DFT results

We ran r²SCAN+D4 on the (010) surface of Cs2Cd2OSe2 in C2/m, #12 (8.7 Å thick layer) and found that its surface energy σ is 0.47 J m-2. We ran GW (G₀W₀@r²SCAN) on Cu-site Pt in Mg2CuGaS4 in I-42m, #121 (1/5 substitution) (remark: doubtful) and found that its calculated largest energy gap near the Fermi level is 1.508 eV. When ScAsTe in Pnma is calculated with r2SCAN meta-GGA, the unit-cell edge length a is 7.246 angstrom, the b-axis length is 3.927 angstrom, the lattice constant c is 9.490 angstrom, the theoretical density is 6.088 g/cm3, the mean nearest-neighbour distance is 2.810 angstrom and the minimum atomic pair distance r_min is 2.571 angstrom. We ran DFT (PBEsol) on the (110) surface of MoRu2 in C2/m, #12 (7.8 Å thick layer) and found that its WF is 4.18 eV. When ScRuPtSn in I-4m2, #119 is calculated with TPSS, the density of electronic states g(E) within roughly 0.4 eV on either side of the Fermi level is 0.291 states/eV per atom. We ran HSE06 hybrid DFT on the (110) surface of MgRuCoGe in F-43m (10.4 Å film) and found that its calculated band gap is 0.00 eV. When the (111) surface of bcc vanadium metal (3.4 Å thick layer) is calculated with MEAM (force field), the surface energy σ is 2.56 J m-2. As measured, V (bcc, Im-3m) has a mean surface energy of 2.5 J/m². We ran HSE12s on Sn-site Sb in Rh7Sn in Fm-3m, #225 (1/4 substitution) and found that its density of electronic states g(E) within roughly 0.4 eV on either side of the Fermi level is 0.727 states/eV per atom. When the (110) surface of AgCu3 in P4/mmm, #123 (3.8 Å thick layer) is calculated with DFT (PBEsol), the surface energy σ is 1.53 J m-2. When a neutral Te vacancy defect (site 2 of 3) in Ag3SiTe4 in Pmn21, #31 (32-atom supercell) is calculated with r2SCAN meta-GGA, the mean outward relaxation of the nearest neighbours around the defect is 0.515 angstrom and the maximum atomic displacement in the host lattice is 0.738 angstrom. We ran r2SCAN meta-GGA on a neutral Rh vacancy defect in IrRhPd in P-3m1, #164 (54-atom supercell) and found that its density of electronic states g(E) within roughly 0.4 eV on either side of the Fermi level is 1.223 states/eV per atom. We ran r²SCAN+D3(BJ) on the (11-20) surface of Sc4SnBiN2 in P-6m2, #187 (8.3 Å thick layer) and found that its surface energy σ is 1.53 J m-2. When the (10-10) surface of La3FeGa3Ge2 in P-62m (6.2 Å film) is calculated with HSE06 hybrid DFT, the calculated band gap is 0.00 eV. When a (010) film of Ba3SnCl2 (about 10 Å thick (on the ordered crystal's own axes), with Ca for the outermost Ba) is calculated with HSE06 hybrid DFT, the E_vac − E_CBM is 2.72 eV. When the (010) surface of ordered Ga0.6Al0.4P0.8Sb0.2 in Imm2, #44 (7.9 Å thick layer) is calculated with r²SCAN+rVV10, the surface energy σ is 0.95 J m-2. When Ti2Co3NiAl10 in Amm2, #38 is calculated with rMS-RPBEl (remark: doubtful: it includes the strain energy of another functional's geometry), the TiNi2Al5–TiCo2Al5 mixing energy (I4/mmm endmembers as reference) is 1.718 meV/atom. When the (110) surface of ordered W0.625Mo0.375 in P4/mmm, #123 (6.7 Å thick layer) is calculated with HSE06 hybrid DFT (remark: doubtful), the density of electronic states g(E) within roughly 0.2 eV on either side of the Fermi level is 0.613 states/eV per atom. We ran r2SCAN meta-GGA on Sn-site In in chalcopyrite cadmium tin diarsenide in I-42d, #122 (1/8 substitution) (remark: doubtful: the k-mesh, or the interpolation on it, may be too coarse) and found that its unit-cell edge length a is 6.160 angstrom, its lattice constant c is 11.95 angstrom and its ΔV/V (per-atom volumes) is -0.497 %. When Na2InRhSe4 in P2/m, #10 is calculated with r2SCAN meta-GGA, the calculated band gap is 0.61 eV. We ran r²SCAN+D3(BJ) on the (100) surface of ScAl2Si in I-4m2, #119 (9.7 Å thick layer) and found that its surface energy σ is 1.59 J m-2. When the (100) surface of VMo4 in C2/m, #12 (12.6 Å thick layer) is calculated with r2SCAN meta-GGA, the density of electronic states g(E) within roughly 0.2 eV on either side of the Fermi level is 0.666 states/eV per atom. We ran PET-OMat-S (machine-learned potential) on the (010) surface of MoRu3Ni2 in Amm2, #38 (8.0 Å thick layer) and found that its surface energy σ is 2.63 J m-2. When the (100) surface of W2IrRh in I4/mmm, #139 (3.9 Å thick layer) is calculated with r2SCAN meta-GGA (remark: doubtful), the WF is 4.51 eV. We ran HISS on a sheet of TaSn3S4Se4 in Pm (3 layers) (remark: doubtful) and found that its density of electronic states g(E) within roughly 0.2 eV on either side of the Fermi level is 0.176 states/eV per atom.